DFT results

[HISS] a-In-Ga-Zn-O (In:Ga:Zn = 1:1:4) containing an H_i defect (remark: a learned potential made the glass; the activation energy is too high, to judge by measurements): standard deviation over samples of the long-range migration barrier from the deepest site, charge +1 = 0.11 eV
[r2SCAN] an O vacancy in amorphous In-Zn oxide (In:Zn = 1:3) (remark: a learned potential made the glass; not checked against measurements): standard deviation over samples of the long-range migration barrier from the deepest site, charge +2 = 0.24 eV
[HISS] V_O in low-density a-InGaZnO4 (5.53 g/cm³) (remark: a learned potential made the glass; not checked against measurements): standard deviation over samples of the long-range migration barrier from the deepest site, charge +2 = 0.14 eV
[HSE06] O vacancy in amorphous In–Ga–Zn–O with a cation ratio In:Ga:Zn of 2:3:1 (remark: a learned potential made the glass; not checked against measurements): standard deviation over samples of the long-range migration barrier from the deepest site, charge +2 = 0.28 eV
[HISS] V_O defect in amorphous In-Zn oxide, In/Zn = 1/2 (remark: a learned potential made the glass; not checked against measurements): standard deviation over samples of the long-range migration barrier from the deepest site, charge +2 = 0.18 eV
[r2SCAN] a-In-Ga-Zn-O (In:Ga:Zn = 5:1:6) containing an H_i defect (remark: a learned potential made the glass; the activation energy is too high, to judge by measurements): standard deviation over samples of the long-range migration barrier from the deepest site, charge +1 = 0.11 eV
[r2SCAN] interstitial H in amorphous In-Zn oxide (In:Zn = 1:5) (remark: a learned potential made the glass; the activation energy is too high, to judge by measurements): standard deviation over samples of the long-range migration barrier from the deepest site, charge +1 = 0.10 eV
[HSE06] H at an interstitial site in amorphous In-Zn oxide (In:Zn = 1:1 at. ratio) (remark: a learned potential made the glass; the activation energy is too high, to judge by measurements): standard deviation over samples of the long-range migration barrier from the deepest site, charge +1 = 0.13 eV
[HSE06 (relaxed in HSE06)] H at an interstitial site in amorphous In-Ga oxide (In:Ga = 1:2 at. ratio) (remark: a learned potential made the glass; the activation energy is too high, to judge by measurements): standard deviation over samples of the long-range migration barrier from the deepest site, charge +1 = 0.19 eV
[HSE06 (relaxed in HSE06)] O vacancy in amorphous In–Ga–Zn–O with a cation ratio In:Ga:Zn of 4:1:1 (remark: a learned potential made the glass; not checked against measurements): standard deviation over samples of the long-range migration barrier from the deepest site, charge +2 = 0.24 eV
[HISS] V_O defect in amorphous In-Ga oxide, In/Ga = 1/5 (remark: a learned potential made the glass; not checked against measurements): standard deviation over samples of the long-range migration barrier from the deepest site, charge +2 = 0.25 eV
[HSE06 (relaxed in HSE06)] a-In-Ga-Zn-O (In:Ga:Zn = 2:2:1) containing an H_i defect (remark: a learned potential made the glass; the activation energy is too high, to judge by measurements): standard deviation over samples of the long-range migration barrier from the deepest site, charge +1 = 0.12 eV
[DD-PBE0] H at an interstitial site in amorphous In-Ga oxide (In:Ga = 1:1 at. ratio) (remark: a learned potential made the glass; the activation energy is too high, to judge by measurements): standard deviation over samples of the long-range migration barrier from the deepest site, charge +1 = 0.11 eV
[r2SCAN] H at an interstitial site in amorphous In-Zn oxide (In:Zn = 5:1 at. ratio) (remark: a learned potential made the glass; the activation energy is too high, to judge by measurements): standard deviation over samples of the long-range migration barrier from the deepest site, charge +1 = 0.12 eV
[HSE06] a-In-Ga-Zn-O (In:Ga:Zn = 2:1:2) containing an H_i defect (remark: a learned potential made the glass; the activation energy is too high, to judge by measurements): standard deviation over samples of the long-range migration barrier from the deepest site, charge +1 = 0.15 eV
[HSE06 (relaxed in HSE06)] O vacancy in amorphous In–Ga–Zn–O with a cation ratio In:Ga:Zn of 5:1:3 (remark: a learned potential made the glass; not checked against measurements): standard deviation over samples of the long-range migration barrier from the deepest site, charge +2 = 0.19 eV
[HISS] O vacancy in amorphous In–Ga–Zn–O with a cation ratio In:Ga:Zn of 3:2:1 (remark: a learned potential made the glass; not checked against measurements): standard deviation over samples of the long-range migration barrier from the deepest site, charge +2 = 0.20 eV
[HISS] H at an interstitial site in amorphous Ga-Zn oxide (Ga:Zn = 2:1 at. ratio) (remark: a learned potential made the glass; the activation energy is too high, to judge by measurements): standard deviation over samples of the long-range migration barrier from the deepest site, charge +1 = 0.18 eV
[DD-PBE0] O vacancy in amorphous In–Ga–Zn–O with a cation ratio In:Ga:Zn of 1:1:2 (remark: a learned potential made the glass; not checked against measurements): standard deviation over samples of the long-range migration barrier from the deepest site, charge +2 = 0.18 eV
[HSE06 (relaxed in HSE06)] O vacancy in amorphous In–Ga–Zn–O with a cation ratio In:Ga:Zn of 2:1:1 (remark: a learned potential made the glass; not checked against measurements): standard deviation over samples of the long-range migration barrier from the deepest site, charge +2 = 0.21 eV
[HSE06 (relaxed in HSE06)] a-In-Ga-Zn-O (In:Ga:Zn = 4:2:3) containing an H_i defect (remark: a learned potential made the glass; the activation energy is too high, to judge by measurements): standard deviation over samples of the long-range migration barrier from the deepest site, charge +1 = 0.19 eV
[HSE06 (relaxed in HSE06)] O vacancy in amorphous In–Ga–Zn–O with a cation ratio In:Ga:Zn of 1:4:1 (remark: a learned potential made the glass; not checked against measurements): standard deviation over samples of the long-range migration barrier from the deepest site, charge +2 = 0.35 eV
[HSE06 (relaxed in HSE06)] H at an interstitial site in amorphous Ga-Zn oxide (Ga:Zn = 1:1 at. ratio) (remark: a learned potential made the glass; the activation energy is too high, to judge by measurements): standard deviation over samples of the long-range migration barrier from the deepest site, charge +1 = 0.07 eV
[HISS] interstitial H in amorphous In-Ga-Zn oxide (In:Ga:Zn = 10:1:1) (remark: a learned potential made the glass; the activation energy is too high, to judge by measurements): standard deviation over samples of the long-range migration barrier from the deepest site, charge +1 = 0.20 eV